tetragonal rutile stannic oxide, fluorine replacing oxygen by a hydrogen-like model (on r²SCAN's band mass) (remark: a hydrogen-like estimate) → defect's deepest level by HSE06, from the nearer band edge 0.03 eV, dopant donor level below the conduction-band bottom, by HSE06 0.03 eV
calcium molybdenum oxide (Ca$_{3}$MoO$_{6}$) (R$\bar{3}$), oxygen antisite on the calcium site by the study of a defect in HSE06 (with r²SCAN's lattice and size correction) → defect's deepest level by HSE06, from the nearer band edge 0.82 eV